the (10-2) monoclinic BaCaVO(PO4)2 surface (P2_1/c, no. 14) (terminated by Ba over O) was studied in r2SCAN+U, where its half the trace of the surface stress tensor (tensile positive) equals 0.1 N/m. the (10-11) hexagonal Pt2B surface (P6_3/mmc, no. 194) (terminated by B over Pt) was studied in DFT (r2SCAN), where its half the trace of the surface stress tensor (tensile positive) equals 2.6 N/m.